Simulation summary

crystal, symmetry, system, method, remark, calculated energy band gap [eV], expt.
BeTe, P42/mnm, "uniaxial ε_[110] = +2%, ε⊥ = 0", MVS, -, 2.66, unstrained BeTe (F-43m): band gap 2.8 eV
Sr2MgTeO6, C2/m, -, HSE06, -, 4.51, -
TiNbVW, F-43m, at 4.5 GPa, OFR2, -, 0.00, -
Zr2MoMg, P4/mmm, -, r²SCAN, -, 0.00, -
MgSiO3 post-perovskite, Cmcm, "+2% uniaxial strain along [010], other dimensions held", WC, -, 4.53, "unstrained MgSiO3 (enstatite, Pbca): band gap 8.8 eV (300 K, normal-incidence specular reflectance)"
VPtSi, Pnma, -, LDA, not the ground state, 0.00, -
moissanite-6H (SiC), -, +0.5% equibiaxial strain in (10-10), PBEsol, -, 1.84, "unstrained SiC (6H, P63mc): band gap 3.03 eV"
CaPb2SnTe4, P4/mmm, +1.2% biaxial strain in the (001) plane, rMGGAC, "doubtful: the run may have ended in a false, metastable or unconverged electronic or spin state", 1.29, -